{"formula": "hexagonal BN", "case": "B-on-N antisite defect (B_N), at the measured lattice, charge +1, spin 1/2, about C1 symmetry, nucleus: B with 3 N at 1.44 to 1.46 Å, 3.83 Å from the atom with the most spin", "xc": "DD-PBE0 on HSE06 geometries", "remark": "the state is in doubt", "a_iso(¹¹B) [MHz]": 11.2, "b(¹¹B) (A∥ = a + 2b) [MHz]": 1.89, "boron-11 quadrupole coupling constant (QCC) [MHz]": 3.68, "spin density integrated over the atom's Voronoi cell [electrons]": 0.013}